Computed values

Calculations on Mg2BeO3 (Cc) with r2SCAN yield a lowest zone-center optical phonon frequency (negative if imaginary) of 160.0 cm^-1.

With HSE06, we obtain for tetragonal TaGa₂Al₃ (P-4m2, #115) a DOS within ~0.4 eV of EF of 0.355 states/eV per atom.

With PET-OMat-S+D3(BJ) (machine-learned potential), we obtain for monoclinic ScAgS₂ (C2, #5) (remark: without LO-TO splitting) a highest-frequency Γ mode without LO–TO splitting of 325 cm^-1.

Calculations on BeHg2Zn2Se5 (I-4m2) (+1.2% uniaxial strain along [100]) with r2SCAN yield a V/N of 24.1 A^3/atom.

With LDA, we obtain for rhombohedral TeS₂ (R-3m, #166) (-3% biaxial strain in (0001), no Poisson relaxation) an E(ε) − E(0) of 18.54 meV atom⁻¹ and a mean biaxial stress (tension positive) of -4.487 GPa.

Calculations on Cs2RbI3 (P-3m1) with HSE06 yield a volumetric mass density of 3.559 g/cc, an average nearest-neighbor distance of 3.826 angstrom, a lattice parameter along the a axis of 5.436 angstrom, a unit-cell parameter c of 13.35 angstrom and an average distance from the I site to its 6 nearest neighbors of 3.848 angstrom.

With PET-OMat-S+D3(BJ) (machine-learned potential), we obtain for monoclinic AsSBr (P2₁/m, #11) a highest Gamma-point phonon wavenumber of the calculated cell of 335.7 cm^-1.

Calculations on cubic BaFeO₃ (Pm-3m, #221) (under biaxial strain of -0.75% in the (001) plane) with PBEsol yield a volumetric mass density of 6.893 g/cc, an average nearest-neighbor distance of 2.093 angstrom, a shortest O nearest-neighbour distance of 1.928 angstrom, a longest O bond length in the first coordination shell of 1.954 angstrom and a relative change in the (001) interplanar spacing of 0.629 %. When unstrained BaFeO3 (perovskite type) is measured, the density is 6.303 g/cm³ (X-ray cell volume).

With PET-OMAD-S (machine-learned potential), we obtain for orthorhombic MgAgPdAu (Pmmm, #47) (remark: without LO-TO splitting) a highest-frequency Γ mode without LO–TO splitting of 240 cm^-1.

With HSE06+D3, we obtain for hexagonal GaS (applied [1-100]–[0001] shear of +2.4%) a calculated band gap of 2.53 eV. Experiment gives unstrained GaS (P63/mmc) a band gap of 2.5 eV.

Calculations on tetragonal ordered Mg₀.₅Zn₀.₅Te (I-42d, #122) with LDA (remark: doubtful: it includes the strain energy of another functional's geometry) yield a ΔHf of -0.59 eV per atom.

With r2SCAN, we obtain for tetragonal Pd₅CdAs (P4/mmm, #123) (constrained to the Pd₅InAs lattice) an average nearest-neighbor distance of 2.591 angstrom and an average distance from the Cd site to its 12 nearest neighbors of 2.850 angstrom.

Calculations on gamma-Ge3N4 (Fd-3m) (+2% uniaxial strain along [001]) with PBEsol yield an E(ε) − E(0) of 3.433 meV atom⁻¹ and a uniaxial stress (tension positive) of 5.526 GPa.

With r2SCAN, we obtain for cubic MoRu (Pm-3m, #221) a ΔHf of 0.33 eV per atom.

Calculations on CdHgZn2Te4 (P-42m) with Stillinger-Weber (force field) yield a lowest zone-center optical phonon frequency (negative if imaginary) of 65.00 cm^-1.

Calculations on wurtzite AlSb (under biaxial strain of +0.75% in the (0001) plane) with PBEsol yield an E(ε) − E(0) of 1.194 meV atom⁻¹ and a mean biaxial stress (tension positive) of 0.879 GPa.

With PBEsol, we obtain for MgSc2C (R-3m) (on the lattice of MgSc2O) a bulk resistivity at room temperature of 30.7 μΩ·cm.

Calculations on L12 TiPd₃ (Pm-3m, #221) (under biaxial strain of -0.75% in the (111) plane) with r2SCAN yield an avg. Fermi velocity vF of 2.298 10⁵ m/s, an E(ε) − E(0) of 2.102 meV atom⁻¹ and a mean biaxial stress (tension positive) of -3.118 GPa.

Calculations on tetragonal MgGa₂GeN₄ (I-42m, #121) (-1.5% axial strain in the [001] direction) with RS-DDH yield a calculated direct gap Eg,dir of 3.717 eV.

Calculations on rhombohedral Sr₂OS (R-3m, #166) with r2SCAN yield a volumetric mass density of 4.207 g/cc, an average nearest-neighbor distance of 2.748 angstrom, a lattice parameter along the a axis of 3.947 angstrom, a unit-cell parameter c of 19.60 angstrom and an average distance from the Sr site to its 6 nearest neighbors of 2.809 angstrom.

Calculations on ZrV2N3 (R32) with optB88-vdW yield a DOS within ~0.4 eV of EF of 0.486 states/eV per atom.

With PBEsol, we obtain for BaPbSO6 (P312) a static dielectric constant κ of 15.5.

Calculations on tetragonal MgGa₂Se₄ (I-42m, #121) with r2SCAN+D3(BJ) (remark: doubtful: it includes the strain energy of another functional's geometry) yield a ΔHf of -0.92 eV per atom.

With PBEsol, we obtain for cubic MgLaZnIn (F-43m, #216) a Voigt–Reuss–Hill shear modulus of 21.84 GPa, a VRH-averaged elastic modulus E of 57.82 GPa, an elastic modulus C11 of 81.82 GPa, an elastic modulus C12 of 40.98 GPa, an elastic modulus C44 of 22.85 GPa and a Poisson's ratio (Voigt–Reuss–Hill average) of 0.324.